RPBE on r2SCAN geometries gives interstitial Cd (Cd_i) diffusion in tantalum nitride (space group P-62m) (remark: not checked against measurements) a diffusion barrier along [001] of 2.54 eV, a migration energy for three-dimensional diffusion of 2.66 eV, a ΔE (true interstitial − most stable form, on a host atom's site) of 0.09 eV and an activation energy for migration as a true interstitial, with no stop on a host atom's site of 2.46 eV.
DFT-r2SCAN predicts that Si at the Mo(110)/TaN(0001) coincidence interface with N-terminated WC-type TaN (most stable site, solute coverage 1 atom per 1.05 nm², 15:14 coincidence cell, 0.4° rotation, TaN strained 1.4% and -0.7%) (remark: an idealized interface, with no sites tried inside the TaN) has a minimum Si-Mo distance from the solute of 2.63 Å, a q_Bader of the Si solute of -0.58 e and a site volume of the Si solute from Voronoi tessellation of 15.6 Å3.
r2SCAN+rVV10 gives the removal of one surface atom as In(g) on In0.5Ga0.5As (110) surface, bare before adsorption, with 16.5 × 10¹⁴ Cl atoms/cm² adsorbed (1.46 nm² slab cell) (remark: not checked against measurements; a rebuilt layer, which a real surface needn't reach; an upper bound; the alloy is an ordered stand-in) a ΔE_rem (minimum over sites found, any ligands supplied by the surface) of 4.52 eV.
PBEsol on r2SCAN geometries predicts that Te on Ge's site at the extrinsic stacking fault on (111) in Ge (space group Fd-3m) (charge 0) (remark: not checked against measurements; the reference site may not be converged; a lower structure may be missing) has an E_seg at the near-fault site favoured by r2SCAN but not by this method, negative for binding of -0.170 eV.
RPBE ΔSCF on r2SCAN+rVV10 geometries gives a C atom (in CH3O3S, which has no bond to the surface; bonded to 3 H and S) of reacted MeSO3H (split into CH3O3S (with no bond to the surface) and H (on N)) on NH-terminated TiN(111) (1 ML of NH on the sites of the next N layer) (coverage = 1.08/nm2) (remark: not checked against measurements; an idealized termination; other products may be lower; the hole is probably overscreened in this small cell; a charge-transfer final state, so the main line may lie higher) a core-level C 1s binding-energy shift (relative to C bonded to 3 H and S in gaseous MeSO3H, after adding the adsorbate-free surface's work function) of -3.64 eV.
rev-vdW-DF2 predicts that an antiparallel bilayer of H-WTe2 on SnS2 sliding from AbC AcA to AbC BaB stacking (site letters run upward, cations lowercase and anions uppercase, layers constrained to equal in-plane lattice constants) (remark: not checked against measurements; rough, as the gap is nearly or fully closed) has a Δ(V_vac,top − V_vac,bottom) of 62.4 mV and a switchable 2D polarization (half the absolute change in out-of-plane dipole moment per unit area) of 0.276 pC/m.
DFT-HSE06 predicts that C on N's site next to Mg on B's site in BN (space group F-43m) (charge -1, spin 1/2, about C3v symmetry, nucleus: N with 4 B at 1.54 to 1.58 Å, 2.33 Å from the atom with the most spin, mean of 3 alike) has a ¹⁴N isotropic hyperfine coupling constant of 16.2 MHz, a dipolar hyperfine coupling T of ¹⁴N (A∥ = A_iso + 2T) of 3.09 MHz, a ¹⁴N nuclear quadrupole coupling constant of -0.22 MHz, a η_EFG of 0.58, a local spin population from Voronoi analysis of 0.052 electrons and a s-orbital spin population in the atom's PAW sphere of 0.006 electrons.
DFT-r2SCAN predicts that a Zn atom (bonded to 4 O; 3.75 Å from the defect) at an O vacancy holding one H (charge -1; as H on metal; the missing O was bonded to 4 Zn; nearest metals Zn at 1.6 Å, Zn at 1.7 Å, Zn at 1.7 Å, Zn at 2.2 Å and Zn at 3.5 Å) in amorphous Ga-Zn-O with Ga:Zn = 1:5 (remark: not checked against measurements; a learned potential made the glass; metals trap two of the electrons, and in HSE06 such forms are almost never as stable as charge +1; without the cell's charged background, about 0.2 eV higher per unit of positive charge; with the core hole its sign may differ) has an initial-state contribution to the Zn 1s binding energy shift from the average over Zn atoms in the defect-free film of 0.07 eV and an initial-state ΔBE(Zn 1s) vs. the same atom without the defect of -0.03 eV.